DFT results

Task: estimate the r²SCAN result for HgPtSeS (Cm).
Answer: CBM effective mass 0.40 m₀

Q: What does HSE06 with spin-orbit coupling where it matters give for MgAl2Te4 (R-3m) (carriers: electrons)?
A: The CBM effective mass is 0.34 m₀.

Q: What does r²SCAN give for LiLuO2 (I41/amd)?
A: The CBM effective mass is 0.45 m₀.

Q: What does r²SCAN give for K2SrNb2O7 (I4/mmm)?
A: The CBM effective mass is 0.47 m₀.

Task: estimate the r²SCAN result for ZnAlSbSe (R3m).
Answer: CBM effective mass 0.15 m₀

Task: estimate the r²SCAN result for NaCuHfSe3 (Cmcm).
Answer: CBM effective mass 0.55 m₀

Q: What does r²SCAN+rVV10 give for CaInCl₄ (C2/m)?
A: The CBM effective mass is 0.68 m₀.

Q: What does r²SCAN give for KLiZnO₂ (C2/m)?
A: The CBM effective mass is 0.42 m₀.

Task: estimate the r²SCAN result for Sc₃Ga₅O₁₂ (Pc).
Answer: CBM effective mass 0.41 m₀

Q: What does r²SCAN+rVV10 give for K₂PtS₂ (Immm)?
A: The CBM effective mass is 0.70 m₀.

Task: estimate the r²SCAN+rVV10 result for Na₂SrSbH (P4₂/mmc).
Answer: CBM effective mass 0.38 m₀

Task: estimate the r²SCAN+rVV10 result for Zn₂Al₃Sb₃Se₂ (Imm2).
Answer: CBM effective mass 0.14 m₀

Q: What does r²SCAN give for Cd₂P₂Se₆ (P3̄1m)?
A: The CBM effective mass is 0.21 m₀.

Task: estimate the r²SCAN+rVV10 result for LiZnPS₄ (I4̄).
Answer: CBM effective mass 1.20 m₀

Q: What does r²SCAN give for stannite Cu₂MnSnSe₄?
A: The CBM effective mass is 0.10 m₀.

Q: What does r²SCAN give for Pb3V2O8 (R-3m)?
A: The CBM effective mass is 5.16 m₀.